Computed values

r2SCAN gives Y2Pt4InGa [P-3m1] a formation enthalpy of -1.10 eV per atom.
PBEsol gives HfZrN2O [I4mm] a formation enthalpy of -2.27 eV per atom.
HSE06 gives BeCu2SiS4 [Ama2] a formation enthalpy of -0.72 eV per atom.
WC predicts that SrMgAg2In2 [P-3m1] has a formation enthalpy of -0.31 eV per atom.
N12 gives Co2B [I4/mcm] (spins ferromagnetic) a formation enthalpy of -0.37 eV per atom.
PBEsol gives CuAu-ordered In0.5Ga0.5Sb a formation enthalpy of -0.08 eV per atom.
r2SCAN gives CsBaP [P4/nmm] a formation enthalpy of -0.86 eV per atom.
r2SCAN+rVV10 gives Pt5S8Se2 [P-3m1] (remark: doubtful: it includes the strain energy of another functional's geometry) a formation enthalpy of -0.49 eV per atom.